monoclinic Al<sub>2</sub>Pd<sub>2</sub>Sc (C2/m, no. 12) by DFT-r2SCAN → absorption of a small sphere in water (400 to 700 nm) 16 μm²/μm³, absorption of a small sphere in water (700 to 1350 nm) 6.0 μm²/μm³
tetragonal AgZr<sub>2</sub>Y (P4mm, no. 99) by DFT-r2SCAN → absorption of a small sphere in water (400 to 700 nm) 18 μm²/μm³, absorption of a small sphere in water (700 to 1350 nm) 4.0 μm²/μm³
monoclinic ZnPtPd<sub>3</sub> (C2/c, no. 15) by DFT-r2SCAN → absorption of a small sphere in water (400 to 700 nm) 16 μm²/μm³, absorption of a small sphere in water (700 to 1350 nm) 3.4 μm²/μm³
orthorhombic Cu<sub>4</sub>LaGe<sub>2</sub> (Cmmm, no. 65) by DFT-r2SCAN → absorption of a small sphere in water (400 to 700 nm) 20 μm²/μm³, absorption of a small sphere in water (700 to 1350 nm) 6.5 μm²/μm³
BaCuGa3 (Cmcm) by DFT-r2SCAN → absorption of a small sphere in water (400 to 700 nm) 18 μm²/μm³, absorption of a small sphere in water (700 to 1350 nm) 5.5 μm²/μm³
tetragonal AgPt<sub>9</sub>Hf<sub>2</sub> (P4/mmm, no. 123) by DFT-r2SCAN → absorption of a small sphere in water (400 to 700 nm) 11 μm²/μm³, absorption of a small sphere in water (700 to 1350 nm) 4.2 μm²/μm³
trigonal Pt<sub>2</sub>CeBaAs<sub>2</sub> (P-3m1, no. 164) by DFT-r2SCAN → absorption of a small sphere in water (400 to 700 nm) 17 μm²/μm³, absorption of a small sphere in water (700 to 1350 nm) 6.2 μm²/μm³
ZrRuAl (Cmcm) by DFT-r2SCAN → absorption of a small sphere in water (400 to 700 nm) 13 μm²/μm³, absorption of a small sphere in water (700 to 1350 nm) 6.6 μm²/μm³
tetragonal Sn<sub>2</sub>GaPt<sub>9</sub> (P4/mmm, no. 123) by DFT-r2SCAN → absorption of a small sphere in water (400 to 700 nm) 9.5 μm²/μm³, absorption of a small sphere in water (700 to 1350 nm) 2.1 μm²/μm³
Ba2PdAu (Fm-3m) by DFT-r2SCAN → absorption of a small sphere in water (400 to 700 nm) 17 μm²/μm³, absorption of a small sphere in water (700 to 1350 nm) 11 μm²/μm³
tetragonal Ga<sub>9</sub>In<sub>2</sub>Mg (P4/mmm, no. 123) by DFT-r2SCAN → absorption of a small sphere in water (400 to 700 nm) 3.7 μm²/μm³, absorption of a small sphere in water (700 to 1350 nm) 1.1 μm²/μm³
B2 InLa by DFT-r2SCAN → absorption of a small sphere in water (400 to 700 nm) 19 μm²/μm³, absorption of a small sphere in water (700 to 1350 nm) 3.9 μm²/μm³
Ba2NiCuIn6 (R-3m) by DFT-r2SCAN → absorption of a small sphere in water (400 to 700 nm) 16 μm²/μm³, absorption of a small sphere in water (700 to 1350 nm) 3.3 μm²/μm³
orthorhombic Sc<sub>6</sub>NiS<sub>4</sub> (Cmcm, no. 63) by DFT-r2SCAN → absorption of a small sphere in water (400 to 700 nm) 29 μm²/μm³, absorption of a small sphere in water (700 to 1350 nm) 7.1 μm²/μm³
orthorhombic Ga<sub>3</sub>Pd (Pnma, no. 62) by DFT-r2SCAN → absorption of a small sphere in water (400 to 700 nm) 11 μm²/μm³, absorption of a small sphere in water (700 to 1350 nm) 3.5 μm²/μm³
rhombohedral Zn<sub>2</sub>Ca<sub>2</sub>SrSi<sub>2</sub> (R-3m, no. 166) by r²SCAN+rVV10 → absorption of a small sphere in water (400 to 700 nm) 19 μm²/μm³, absorption of a small sphere in water (700 to 1350 nm) 6.9 μm²/μm³
tetragonal Ga<sub>2</sub>MgSr<sub>3</sub> (P4/mmm, no. 123) by DFT-r2SCAN → absorption of a small sphere in water (400 to 700 nm) 34 μm²/μm³, absorption of a small sphere in water (700 to 1350 nm) 5.8 μm²/μm³
tetragonal RhRe<sub>4</sub>Ti<sub>5</sub> (P4/mmm, no. 123) by DFT-r2SCAN → absorption of a small sphere in water (400 to 700 nm) 11 μm²/μm³, absorption of a small sphere in water (700 to 1350 nm) 5.1 μm²/μm³
rhombohedral Au<sub>3</sub>RhCa<sub>4</sub> (R-3m, no. 166) by DFT-r2SCAN → absorption of a small sphere in water (400 to 700 nm) 41 μm²/μm³, absorption of a small sphere in water (700 to 1350 nm) 4.9 μm²/μm³
tetragonal Fe<sub>4</sub>Mn<sub>3</sub> (I4/mmm, no. 139) by DFT-r2SCAN → absorption of a small sphere in water (400 to 700 nm) 13 μm²/μm³, absorption of a small sphere in water (700 to 1350 nm) 3.7 μm²/μm³
Mg5IrAu (P4/mmm) by DFT-r2SCAN → absorption of a small sphere in water (400 to 700 nm) 19 μm²/μm³, absorption of a small sphere in water (700 to 1350 nm) 4.0 μm²/μm³
hexagonal GaRhV (P6<sub>3</sub>/mmc, no. 194) by DFT-r2SCAN → absorption of a small sphere in water (400 to 700 nm) 14 μm²/μm³, absorption of a small sphere in water (700 to 1350 nm) 4.1 μm²/μm³
tetragonal SnAuAg<sub>2</sub>S<sub>4</sub> (I-42m, no. 121) by DFT-r2SCAN → absorption of a small sphere in water (400 to 700 nm) 9.7 μm²/μm³, absorption of a small sphere in water (700 to 1350 nm) 12 μm²/μm³
rhombohedral In<sub>2</sub>Hf<sub>5</sub>C<sub>3</sub> (R-3m, no. 166) by DFT-r2SCAN → absorption of a small sphere in water (400 to 700 nm) 15 μm²/μm³, absorption of a small sphere in water (700 to 1350 nm) 6.2 μm²/μm³